DFT results

We ran r²SCAN+SOC on a neutral germanium-on-tin antisite defect (site 2 of 4) in Sn<sub>2</sub>Ge<sub>5</sub> (space group P1) (28-atom simulation cell) and found that its density of electronic states g(E) within roughly 0.4 eV on either side of the Fermi level is 0.044 states/eV per atom.